Calculated properties

Compound; Space group; Theory; Remark; E_f [eV per atom]
Y-Sc-Pd-Zn compound YScPdZn; Amm2; r2SCAN; -; -0.6
tantalum niobium carbide (Ta2Nb2C3); R3m; optPBE-vdW; -; -0.6
ordered TaNbGe0.5Si0.5; P4mm; SCAN; doubtful: it includes the strain energy of another functional's geometry; -0.4
Sc-Ag-Zn compound Sc4AgZn; P4/mmm; rMS-RPBEl; doubtful: it includes the strain energy of another functional's geometry; -0.2
C4Si3Ti; P-4m2; PBEsol; -; -0.1
ordered Sr0.75Ca0.25Hg2; Cm; r2SCAN; -; -0.5
potassium lanthanum telluride (KLaTe2); R-3m; HSE06; doubtful: it includes the strain energy of another functional's geometry; -1.7
Nb-Ru compound Nb2Ru; P-3m1; r2SCAN; -; -0.3
GeLiP; R3m; r2SCAN; -; -0.4
cadmium mercury zinc selenide (CdHgZn5Se7); R3m; PBEsol; -; -0.6
rubidium potassium lithium phosphide (RbKLiP); P63mc; PET-OMat-S (machine-learned potential); -; -0.3
Ti-Pd-In compound TiPd2In; P4/mmm; HSE06; doubtful: it includes the strain energy of another functional's geometry; -0.7